First-principles data

Task: estimate the ωB97M-V/SMD//B3LYP-D4 result for the Si(NH2)(OH)2-N(SiH3)2 + NH4⁺/HF2⁻ reaction in water (Si–N cleavage, silicon nitride cluster model) (3 more waters included explicitly, 1 mol dm⁻³ etchant with its components already associated, proceeds associatively) (remark: this method missed its lab check).
Answer: Eel(INT3, adduct) − Eel(separated reactants) -93.8 kJ/mol, ΔEel(separated reactants → TS4, Si–N scission) -81.6 kJ/mol and electronic energy of the exit-channel complex relative to the separated-reactant asymptote -118.2 kJ/mol

Q: What does ωB97M-V/SMD//B3LYP-D4 give for hydrolytic Si–O bond scission of Si(OH)2F-OH by H3O⁺ in aqueous acid (associative pathway, 3 additional explicit waters, etchant concentration 1 mol/L) (remark: this method missed its lab check; probably too high, as the hydronium must stay beside the bond)?
A: The Eel(INT3, adduct) − Eel(separated reactants) is -24.4 kJ/mol, the ΔEel(separated reactants → TS4, Si–O scission) is -14.0 kJ/mol and the electronic energy of the exit-channel complex relative to the separated-reactant asymptote is -42.8 kJ/mol.

Task: estimate the ωB97M-V/SMD//B3LYP-D4 result for the Sc(OH)2(H2O)-OSi(OH)3 + HF2⁻ reaction in water (Sc–O bond breaking, Sc silicate cluster model) (3 additional explicit H₂O, etchant at 1 mol L⁻¹, path starting with binding of the new group at the metal center) (remark: this method missed its lab check; includes the metal's uptake of water; the metal may hold too few waters; forms with a further bridge, which can be much lower, were left out).
Answer: electronic energy of the third intermediate relative to the separated reactants, with the bond whole and a new group other than water on the metal -180.2 kJ/mol, ΔEel(separated reactants → TS4, Sc–O scission) -162.6 kJ/mol and electronic energy of the exit-channel complex relative to the separated-reactant asymptote -187.2 kJ/mol

Q: What does ωB97M-V/SMD//B3LYP-D4 give for the aqueous cleavage of the Si-O bond of Si(OH)3-OB(OH)3⁻ (a cluster model of borosilicate glass) by HF with HCl (3 more waters included explicitly, 1 mol dm⁻³ etchant with its components already associated, proceeds associatively) (remark: this method missed its lab check)?
A: The Eel(INT3, adduct) − Eel(separated reactants) is -88.7 kJ/mol, the ΔE_elec of hydrogen-transfer TS4 relative to infinitely separated reactants is -88.3 kJ/mol, the E(adduct INT4) − E(separated reactants) is -113.8 kJ/mol, the Eel(TS5, Si–O cleavage) − Eel(separated reactants) is -98.7 kJ/mol and the electronic energy of the exit-channel complex relative to the separated-reactant asymptote is -129.8 kJ/mol.

Task: estimate the ωB97M-V/SMD//B3LYP-D4 result for the splitting of the germanium–oxygen bond of Ge(OH)3-OSiH3, a cluster mimicking the oxide formed from SiGe, by a water molecule in aqueous solution (associative pathway in pure water, 2 extra explicit H2O) (remark: this method missed its lab check).
Answer: Eel(INT3, adduct) − Eel(separated reactants) -20.1 kJ/mol, ΔEel(separated reactants → TS4, Ge–O scission) -18.1 kJ/mol and electronic energy of the exit-channel complex relative to the separated-reactant asymptote -38.2 kJ/mol

Task: estimate the ωB97M-V/SMD//B3LYP-D4 result for SiF3–NHSi(CH3)3 + H2O (aqueous Si–N cleavage assisted by H3PO4, SiCN cluster model) (associative pathway, 3 additional explicit waters, etchant concentration 1 mol/L) (remark: this method missed its lab check).
Answer: Eel(INT3, adduct) − Eel(separated reactants) -120.3 kJ/mol, electronic energy of the fourth transition state relative to the separated reactants (Si-O breaks and 2 H transfers) -41.2 kJ/mol, E(adduct INT4) − E(separated reactants) -82.7 kJ/mol, Eel(TS5, Si–N cleavage) − Eel(separated reactants) -48.4 kJ/mol and electronic energy of the exit-channel complex relative to the separated-reactant asymptote -128.9 kJ/mol

Q: What does ωB97M-V/SMD//B3LYP-D4 give for the aqueous cleavage of the Si-N bond of Si(OH)3-NHSiH3 (a cluster model of silicon nitride) by F⁻ (6 further explicit waters, etchant at 1 mol/L, associative path) (remark: this method missed its lab check)?
A: The Eel(INT3, adduct) − Eel(separated reactants) is -39.5 kJ/mol, the ΔEel(separated reactants → TS4, Si–N scission) is -37.7 kJ/mol and the electronic energy of the exit-channel complex relative to the separated-reactant asymptote is -70.3 kJ/mol.

Task: estimate the ωB97M-V/SMD//B3LYP-D4 result for the aqueous cleavage of the Si-N bond of SiF3-NHSiF3 (a cluster model of silicon nitride) by HF2⁻ (3 further explicit waters, etchant at 1 mol/L, associative path) (remark: this method missed its lab check).
Answer: Eel(INT3, adduct) − Eel(separated reactants) -104.3 kJ/mol, ΔE_TS4 for 2-fold H transfer vs. separated reactants -81.7 kJ/mol, electronic energy of transition state 5 (H transfer) vs. separated reactants -120.0 kJ/mol, electronic energy of the 5th intermediate (adduct) minus the sum of the electronic energies of the isolated reactants -121.4 kJ/mol, ΔE_TS6 vs. isolated reactants, Si-N scission -118.8 kJ/mol and electronic energy of the exit-channel complex relative to the separated-reactant asymptote -170.9 kJ/mol